DFT results

| Formula | System | Method | Remark | Peak cross-section of the O K-edge absorption (1st of 5 peaks) [Mb] | Peak cross-section of the O K-edge absorption (2nd of 5 peaks) [Mb] | Peak cross-section of the O K-edge absorption (3rd of 5 peaks) [Mb] | Peak cross-section of the O K-edge absorption (4th of 5 peaks) [Mb] | Peak cross-section of the O K-edge absorption (5th of 5 peaks) [Mb] |
|---|---|---|---|---|---|---|---|---|
| amorphous InGaZnO4 quenched at 270 K/ps | O atom (neighbours Ga at 1.85 Å (which has 4 O), Ga at 1.96 Å (4 O), Zn at 2.00 Å (4 O); 2.29 Å from the defect) at an O vacancy (charge +2; the missing O was bonded to 1 In, 1 Ga and 1 Zn; nearest metals In at 1.9 Å, Zn at 2.0 Å, Ga at 2.5 Å, Ga at 3.1 Å and Ga at 3.3 Å), broadening of 1 eV, energy axis shifted so the ZnO peak matches experiment | r²SCAN with a full core hole | not checked against measurements; a learned potential made the glass | 1.39 | 0.81 | 0.47 | 0.40 | 0.45 |